PBEsol predicts that trigonal RbPtO6Cl [P312] (-0.5% strain applied along the [0001] axis) has a lowest optical phonon at the zone centre (negative if imaginary) of 67.08 cm⁻¹, a mean electronic relative permittivity of 4.996, a long-wavelength refractive index (mean over directions) of 2.235 and a birefringence (extraordinary less ordinary index) of -0.848.
r2SCAN+D3(BJ) predicts that monoclinic HfSnPt2Se8 [P2/m] (-1.2% strain applied along the [100] axis) has a volume of 23.6 Å³ per atom.
HSE06 predicts that rhombohedral Fr4ZnAsP [R3m] has a calculated band gap of 0.81 eV.
PBEsol+D3(BJ) gives tetragonal CdHgZn2Se4 [P-42m] (remark: doubtful: the gap is so narrow that the bands may be inverted) an electron effective mass of 0.03 electron masses.
LAK gives cubic MoPt3 [Pm-3m] (fixed CrPt3 cell) a magnetic moment of 0.55 μB per atom.
HSE06 gives orthorhombic V2Ag5Au3 [Amm2] a calculated band gap of 0.00 eV.
evGW0@r2SCAN gives monoclinic SrCaAl2Si2O8F2 [C2] ((010) biaxial strain, ε = -0.75%) a calculated smallest direct gap of 8.467 eV.
MACE-MPA-0 (machine-learned potential) predicts that trigonal SrGaPO [P3m1] has a shear modulus (Hill average) of 30.62 GPa, a Young's modulus (Hill average) of 77.76 GPa, an elastic constant C11 of 104.8 GPa, an elastic constant C12 of 34.96 GPa, an elastic constant C13 of 37.60 GPa and an elastic constant C33 of 80.27 GPa.
PBEsol gives tetragonal NiAu3 [P4/mmm] a formation energy of 0.04 eV per atom.
PET-MAD-S 1.6 (machine-learned potential) predicts that triclinic Cu2InBTe3Se [P1] has a shear modulus (Hill average) of 28.43 GPa, a Young's modulus (Hill average) of 73.55 GPa, a highest zone-centre vibration of the computed cell of 488.6 cm⁻¹, an energy of mixing from Cu2InBSe4 and Cu2InBTe4 in the I-4 structure of 11.91 meV/atom, a Poisson's ratio (Hill average) of 0.294 and a longitudinal speed of sound in a polycrystal of 4.004 km/s.
HSE06 gives monoclinic BeSnPAs [Cc] a lattice constant a of 7.774 Å, a lattice constant b of 7.774 Å, a lattice constant c of 6.738 Å, a density of 4.650 g/cm³, a mean distance to the nearest neighbour of 2.292 Å and a β of the conventional cell of 125.0 °.
HSE06 gives CsTlO2 [R-3m] (-0.75% biaxial strain in the (0001) plane) a calculated smallest direct gap of 2.344 eV.